Simulation summary

[PBEsol on HSE06 geometries] wurtzite aluminum nitride, pair made of a boron-on-aluminum substitution and a carbon-on-nitrogen substitution, charge +2, spin 1/2, about Cs symmetry, nucleus: Al with 4 N at 1.86 to 2.02 Å, 3.13 Å from the atom with the most spin, mean of 2 alike (remark: the isotropic part lacks core polarization): a_iso(²⁷Al) = 36.4 MHz, ²⁷Al dipolar hyperfine coupling b (A_∥ = a_iso + 2b) = 3.55 MHz
[PBEsol on HSE06 geometries] theta-alumina, pair made of a nitrogen-on-oxygen substitution and the hydrogen interstitial, charge +1, spin 1/2, on the O site with 3 Al at a mean 1.79 Å, about C1 symmetry, nucleus: Al with 3 O at 1.75 to 1.79 Å and 1 N at 1.83 Å, 1.83 Å from the atom with the most spin (remark: this charge is never the stable one; the isotropic part lacks core polarization): a_iso(²⁷Al) = -29.8 MHz, ²⁷Al dipolar hyperfine coupling b (A_∥ = a_iso + 2b) = -0.84 MHz